Computed values

[r²SCAN+rVV10] Mo(NMe2)4 adsorbed on Si(100)-(2×1), with one OH and one H on each dimer, and every OH on the same side of the row, coverage 0.85 per nm², intact (remark: the gap nearly closes, so it's sensitive to the cell and method): E_def(surface) = 0.20 eV, adsorbate strain energy (distortion/interaction analysis) = 0.12 eV, interaction energy (E_int) of the distorted fragments, adsorbate and surface = -1.16 eV, dispersion component of the adsorption energy from the nonlocal correlation functional = -0.54 eV
[r²SCAN-D4/SMD//B3LYP-D4] the aqueous cleavage of the Si-N bond of Si(OH)2-NH in the ring Si(OH)2NH(SiH2NH)2 (a cluster model of silicon nitride) by HF2⁻, 3 further explicit waters, etchant at 1 mol/L, associative path (remark: this method missed its lab check): Gibbs energy change ΔG for forming the prereaction complex from the separated reactants at 25 °C = 7.1 kJ mol⁻¹, activation free energy from the separated reactants to the first transition state (Si–F bond formation) at 25 °C = 51.3 kJ mol⁻¹, free energy of the adduct intermediate relative to the isolated reactants at 25 °C = 1.3 kJ mol⁻¹, free energy of the second transition state (Si–N bond breaking) relative to the isolated reactants at 25 °C = 0.1 kJ mol⁻¹, ΔG(separated reactants → product complex) at 25 °C = -49.7 kJ mol⁻¹
[r²SCAN-D4//ωB97X-D3(BJ)] gaseous HfPh(OMe)3, name: trimethoxo(phenyl)hafnium (remark: not checked against measurements; the ion is at best metastable): adiabatic electron affinity = -0.28 eV, VDE of the anion = 0.85 eV
[DD-PBE0 on HSE06 geometries] baddeleyite-type hafnia, F_O-Hᵢ complex, charge +1, spin 1/2, on the O site with 3 Hf at a mean 2.08 Å, about C1 symmetry, nucleus: H with 1 O at 0.98 Å and 1 Hf at 2.34 Å, part of the defect, 2.34 Å from the atom with the most spin (remark: this charge is never the stable one): A_iso(¹H) = 6.18 MHz, ¹H dipolar hyperfine coupling T (A∥ = a_iso + 2T) = 2.08 MHz, Voronoi spin population of the atom = 0.011 electrons
[transition-state theory on optB88-vdW//r²SCAN+rVV10] bare W(110) slab, reaction Hf(NEtMe)4 → Hf(NEtMe)3* + NEtMe* (Hf(NEtMe)4 = tetrakis(ethylmethylamido)hafnium) at a full inhibitor layer of acetic acid (bound by AcOH → C2H3O2* + ½ H2; 7.4 per nm²), less one molecule per cell,, in-plane cell area 1.48 nm², pressure of the gas 10 Pa (remark: not checked against measurements; from a constrained structure, not a true saddle; the final products' energy is unknown; the inhibitors move aside, over an unknown barrier; with estimated vibrations): log10 of the net rate per site in s⁻¹ at 150 °C, ignoring competing reactions = -59.6, log10 of the net rate per site in s⁻¹ at 250 °C, ignoring competing reactions = -49.6, log10 of the net rate per site in s⁻¹ at 350 °C, ignoring competing reactions = -42.7
[DFT-LDA] polar orthorhombic (Pca21) Hf0.5Zr0.5O2 with Ce on 6.25% of the cation sites, (111) film at +1% biaxial strain, one quasi-random Hf15Zr15Ce2O64 cell, uniform polarization reversal with oxygen crossing the cation planes, through Pbcm (remark: not checked against measurements): barrier height for polarization switching = 157.4 meV per formula unit, total energy change on polarization reversal with the dopant configuration frozen = -3.3 meV per formula unit, ferroelectric polarization Ps along c, half of the total reversal 2P_s = 69.8 μC cm⁻²
[r²SCAN] underdense amorphous InGaZnO₄ of density 5.53 g/cm³, O atom (bonded to 2 Ga and 1 Zn at 1.86 to 1.90 Å), defect-free quenched configuration #6 (remark: such values missed their lab check; a learned potential made the glass): ¹⁷O quadrupole coupling constant (C_Q) = 4.76 MHz, electric field gradient asymmetry parameter = 0.66
[rev-vdW-DF2] CH₂CHCH₂ adsorbed on Ni/Si-terminated NiSi(111), slab area 1.16 × 10⁻¹⁴ cm² per cell (remark: not checked against measurements; the surface itself rearranges): adlayer formation energy per adsorbate at 6.0/nm², with gaseous CH₄ and H₂ as reference states = 2.70 eV, adlayer formation energy per adsorbate at 6.9/nm², with gaseous CH₄ and H₂ as reference states = 2.93 eV